| formula | system | theory | remark | shortest bond length Rh-Rh [Å] | longest bond length Rh-Rh [Å] | shortest bond length Rh-C (to the adsorbate) [Å] | longest bond length Rh-C (to the adsorbate) [Å] |
|---|---|---|---|---|---|---|---|
| clean Rh(111) | surface Rh atom (bonded to 9 Rh, and to 2 C of the adsorbate; 0.2 Å above the adsorbate-free surface's top heavy atom) beside reacted Cr(CO)6 (split into C4CrO4 (on Rh) and 2 × CO (on Rh)), coverage 1.01 per nm² | r²SCAN+rVV10 | other products may be lower | 2.68 | 2.79 | 2.09 | 2.54 |